The $\mathrm{S_{Ge}}$–$\mathrm{Sb_{Ge}}$ pair in diamond-cubic germanium (at the measured lattice, charge +1, atom: S with 3 Ge at 2.39 Å, part of the defect) was studied in PBEsol ΔSCF on r²SCAN geometries (remark: such values missed their lab check, which had only other elements; one k-point can split like atoms by about 0.3 eV; less sure, as charge may have moved towards the hole), where its S 2p core-level shift with respect to S_Ge in the 0 charge state equals 0.09 eV.

Within r²SCAN with semicore states, a Ga atom (bonded to 5 O at 1.87 to 2.17 Å) in amorphous InGaZnO_x (In/Ga/Zn molar ratio 3/2/1) (quenched, defect-free, sample ID 6) (remark: such values missed their lab check; a learned potential made the glass; the sign means little, as η is near 1) is found to have a ⁷¹Ga quadrupolar coupling constant C_Q of -14.5 MHz.